At the AM05 level, Sr substituting for Ba (6-fold site) in Ba8AuN2 (space group C2/m) (12.5% Sr) shows a near-Fermi-level density of states (DOS, window half-width ≈ 0.4 eV) of 0.581 states/eV per atom. At the MS-PBEl level, Ta substituting for Pb in rock-salt PbSe (space group Fm-3m) (1 in 16) (remark: doubtful: the moment doesn't fit the electron count, so bands are partly filled on this k-mesh) shows a total magnetization of the cell of 2.001 Bohr magnetons and a maximum site-projected spin moment of 1.230 Bohr magnetons.